Computed values

crystal; space group; system; functional; result; expt.
Cd2Pb3S4Se; R3m; -; DFT-PBEsol; computed smallest direct gap 0.640 eV; -
PtWTa2Si4; Pm; uniaxial strain ε = +1.5% along [010]; DFT-PBE; "density of states within about 0.2 eV of the Fermi level 0.588 states/eV per atom; energy relative to the unstrained cell 0.655 meV/atom; uniaxial stress, positive in tension 0.862 GPa"; -
hcp Cu; -; (0001) biaxial strain, ε∥ = +1.6%, ε⊥ = 0; MEAM (force field); lowest optical phonon at the zone centre (negative if imaginary) 109.8 cm⁻¹; -
tetragonal ZrO2; -; -; DFT-r2SCAN; computed band gap 4.57 eV; band gap 5.8 eV (tetragonal)